Simulation summary

According to hybrid DFT (HSE06), I$_5$KNa$_4$ (Immm) (remark: without LO-TO splitting) has a maximum zone-center phonon frequency (no LO-TO splitting) of 152 cm-1.
According to hybrid DFT (HSE06), Al$_2$As$_5$Ga$_2$In (I-4m2) (uniaxially strained by +1.5% along [110]) has a theoretical minimum direct band gap of 1.355 eV, a strain energy of 1.304 meV/atom and an axial stress under uniaxial loading (tensile positive) of 1.179 GPa.
According to DFT (PBEsol), CaMgPd2O6 (Amm2) has a conduction-band effective mass of 0.97 m_e.
At the MACE-MPA-0 (machine-learned potential) level, InLaOSe$_2$ (P4/nmm) shows a heat of formation of -1.87 eV/atom.
At the AM05 level, Cu2Si (P-62m) shows an atomic volume of 11.9 A^3/atom.
According to DFT (r2SCAN), Ti2Ru (I4/mmm) has a heat of formation of -0.57 eV/atom.
According to DFT (r2SCAN), Fe$_5$Sn (Cmmm) (constrained to the Fe$_5$Ge lattice) has a nearest-neighbor distance averaged over all atoms of 2.456 Å and an average distance from the Sn site to its 14 nearest neighbors of 2.702 Å.
At the HLE17 level, F$_6$K$_2$S (Fm-3m) (remark: doubtful) shows a reciprocal of the direction-averaged inverse hole effective mass of 7.553 m_e.